DFT results

methylated amorphous SiO2 (a model of SiOCH), with 2.8 Si-CH3 and 1.4 OH per nm², reaction O-H* + Ru(tmm)(CO)3 → O-Ru(CO)3(tmm·H)* (Ru(tmm)(CO)3 = tricarbonyl(trimethylenemethane)ruthenium) at a full inhibitor layer of butyl(dimethylamino)dimethylsilane (bound by SiMe2(nBu)(NMe2) + H* → SiC6H15* + C2H7N; 0.7 per nm²), 1.45 nm² cell by r2SCAN+rVV10 (remark: not checked against measurements; one patch of a glass that a learned potential made; the slab may have a lower form) → ΔE, separated reactants → adsorbed products 0.05 eV
Mo(NH3)F2* decomposition to Mo(NH3)F* + F* over Mo/N-terminated β-Mo2N(001) by r2SCAN+rVV10//rev-vdW-DF2 (remark: this method puts whole depositions too far uphill) → reaction energy relative to isolated adsorbed species, without coadsorbate interactions 0.65 eV
cleavage of bromine from surface-bound NbBr5, with NbBr4 and Br both staying adsorbed, on NbSi2(10-12) terminated by silicon by RPBE//rev-vdW-DF2 (remark: this method puts whole depositions too far uphill) → reaction energy relative to isolated adsorbed species, without coadsorbate interactions -1.00 eV
glassy Hf2Si2O5N2, reaction Si-N + NH3 → Si-NH2 + H-N of one molecule with one Si-N bond, attack at Si bearing 2 O and 2 N, one 1.72 Å bond chosen as representative, leaving N attached to 3 Si with its other bonds 109° and 128° from it by PBE0-D3(BJ) on r2SCAN+rVV10 geometries (remark: the same calculation in r2SCAN+rVV10 missed its lab check on reaction energies; a learned potential made the glass; other bonds change too; the search is unsure in glasses with a metal; the attacked bond doesn't fully break) → overall reaction energy from the free gas molecule and guest-free glass to the product (negative if downhill) 1.30 eV
clean Co(0001), reaction Ti(NMe2)4 → C8H23N4Ti* + H* (by C-H scission; Ti(NMe2)4 = tetrakis(dimethylamido)titanium), 0.84 nm² supercell by rev-vdW-DF2//r2SCAN+rVV10 (remark: not checked against measurements) → ΔE, separated reactants → adsorbed products -1.98 eV
Ge(001)-2×1:H (otherwise fully H-covered) at +1.5% in-plane strain, reaction Cl* + H* → HCl(g) (recombinative desorption; both atoms leave one Ge atom) with both atoms from the first of two neighbouring top atoms that aren't dimerised (GeH-Cl and GeH-H), 2.64 nm² surface cell by r2SCAN+rVV10 (remark: not checked against measurements) → reaction energy with products at infinite separation 1.53 eV, reaction energy ΔE before by-product desorption, products adsorbed 1.28 eV, E_des (product) 0.25 eV
cleavage of adsorbed SiCl3OCH(CH2N(CH3)2)(CH3) into surface-bound 1-dimethylamino-2-propoxide and SiCl3 on the nickel-terminated (100) face of delta-Ni2Si (axes chosen so that b < a < c), dmap: 1-dimethylamino-2-propoxide by RPBE//rev-vdW-DF2 (remark: not checked against measurements) → reaction energy relative to isolated adsorbed species, without coadsorbate interactions -0.59 eV
reaction Ru(Me-amd)2(CO)2* → Ru(CH3NC(CH2)NCH3)(Me-amd)(CO)2* + H* on Ru(10-11), Me-amd: N,N'-dimethylacetamidinate by r2SCAN+rVV10//rev-vdW-DF2 (remark: this method puts whole depositions too far uphill) → reaction energy relative to isolated adsorbed species, without coadsorbate interactions -0.73 eV
reaction Ir(Cp)* + O* → Ir(cyclo[CCHCHCHCH])* + OH* on Ir(111) by r2SCAN+rVV10//rev-vdW-DF2 (remark: this method puts whole depositions too far uphill) → reaction energy relative to isolated adsorbed species, without coadsorbate interactions 0.84 eV
SiBCN glass (H atomic fraction 8%, model stoichiometry Si28B24N54C8H10), reaction B-C + HF → B-F + H-C of one molecule with one B-C bond, cleavage of one 1.55 Å bond selected for a low-lying TS, attacked B coordinated to 2 N and 1 C, departing C to 3 B and 1 Si at 93°, 99° and 105° relative to the cleaved bond by rev-vdW-DF2 on r2SCAN+rVV10 geometries (remark: the same calculation in r2SCAN+rVV10 missed its lab check on reaction energies; the glass is a bond-switching model; this glass's gap and easiest reactions may be those of defects) → overall reaction energy from the free gas molecule and guest-free glass to the product (negative if downhill) -0.47 eV
a-TiO2 (4.1 OH/nm²), reaction O-H* + RuCp2 → O-Ru(C5H5)* + CpH (RuCp2 = bis(cyclopentadienyl)ruthenium), 1.46 nm² supercell by HSE06-D3(BJ)//r2SCAN+rVV10 (remark: not checked against measurements; one patch of a glass that a learned potential made) → ΔE, separated reactants → adsorbed products 0.56 eV, E(separated products) − E(separated reactants) 0.89 eV, byproduct desorption energy, E_des 0.33 eV
bare C54 TiSi2(001) surface, reaction aniline → C6H6N* + H* (by C-H scission), 1.57 nm² supercell by optB88-vdW//r2SCAN+rVV10 (remark: not checked against measurements; the slab has a lower form) → ΔE, separated reactants → adsorbed products -1.32 eV
loss of one O atom from adsorbed CH3CH(CH3)NC(CH3)NC(CH3)2O to the Cu(111) surface, leaving CH3CH(CH3)NC(CH3)NC(CH3)CH3* and O* by RPBE//rev-vdW-DF2 (remark: not checked against measurements) → reaction energy relative to isolated adsorbed species, without coadsorbate interactions 0.94 eV
Si(111), with one F on each top Si atom, etch step (*Si)3SiF + FNO(g) → (*Si)2SiF2 + *Si(NO) (FNO breaking the Si-Si back bond), 1.15 nm² cell by rev-vdW-DF2//r2SCAN+rVV10 (remark: not checked against measurements; other bonds change too) → energy change from the separated reactants to the product -2.59 eV
OSG (SiCOH) with one methyl group per Si atom (modeled as Si22C22O33H66), reaction Si-CH3 + NH3 → Si-NH2 + CH4 of one molecule with one Si-CH3 bond, minimum over the sampled bonds of this type by PBE0-D3(BJ) on r2SCAN+rVV10 geometries (remark: the same calculation in r2SCAN+rVV10 missed its lab check on reaction energies; the glass is a bond-switching model) → ΔE_rxn (vs. free molecule + empty glass, by-product removed to the gas phase, negative = favourable) -0.75 eV
otherwise clean Ge(001)-(2×1) surface, reaction Cl* + H* → HCl(g) (recombinative desorption) at the two atoms of one dimer (Ge-Cl and Sn-H), 2.56 nm² surface cell by HSE06-D3(BJ)//r2SCAN+rVV10 (remark: not checked against measurements) → reaction energy with products at infinite separation 1.53 eV, reaction energy ΔE before by-product desorption, products adsorbed 1.21 eV, E_des (product) 0.32 eV